crystal & symmetry & case & functional & result \\
\hline
orthorhombic Ba$_2$TiSnO$_6$ & No. 25 & -2% biaxial strain in the (001) plane & DFT-PBE & distance from Ba to its farthest first-shell neighbor 3.003 angstrom; (001) out-of-plane strain 1.952 % \\
orthorhombic perovskite BaTiO$_3$ & - & at 2.5 GPa & DFT-PBEsol & distance from Ba to its farthest first-shell neighbor 2.876 angstrom; ΔV/V -1.843 % \\
perovskite BaZrS3 & Pnma & +1% biaxial strain in the (100) plane & DFT-r2SCAN & distance from Ba to its farthest first-shell neighbor 3.349 angstrom; (100) out-of-plane strain -1.241 % \\
monoclinic BaSrTi$_2$O$_6$ & No. 8 & -1.6% biaxial strain in the (010) plane & DFT-PBEsol & distance from Ba to its farthest first-shell neighbor 2.834 angstrom; (010) out-of-plane strain 0.877 % \\